{"compound": "the gas-phase reaction CH3C(CH2)OH → CH2CCH2 + H2O", "method": "optB88-vdW//PBE0-D3(BJ)", "remark": "not checked against measurements", "reaction enthalpy at 298 K [kJ/mol]": 114.0}
{"compound": "gas-phase reaction TiCp(OMe)3 + H2 → TiH(OMe)3 + CpH", "method": "ωB97M-V//PBE0-D3(BJ)", "remark": "not checked against measurements", "reaction enthalpy at 298 K [kJ/mol]": 127.9, "Gibbs energy of reaction at 298 K and 1 bar [kJ/mol]": 107, "Gibbs energy of reaction at 500 K and 1 bar [kJ/mol]": 94, "Gibbs energy of reaction at 700 K and 1 bar [kJ/mol]": 83}